DFT results

TiSc3N4 [Cmmm, #65], V_Ti[0] defect, 32-atom cell, μi = μi(pure element) | PET-OMat-S (machine-learned potential) | formation energy 5.4 eV
Sn3CuRh4La2 [P-4m2, #115], V_La[0] defect, 30-atom cell, μi = μi(pure element) | r²SCAN+SOC (remark: doubtful: it includes the strain energy of another functional's geometry) | formation energy 4.2 eV